formula & case & method & remark & quadrupole coupling C_Q of ¹⁷O [MHz] & field-gradient asymmetry η \\
\hline
amorphous InGaZnO$_{4}$ quenched at 270 K/ps & O atom (bonded to 2 Ga and 1 Zn at 1.84 to 1.95 Å), quenched structure 1, no defects & r2SCAN meta-GGA & such values missed their lab check; a learned potential made the glass & 4.19 & 0.77 \\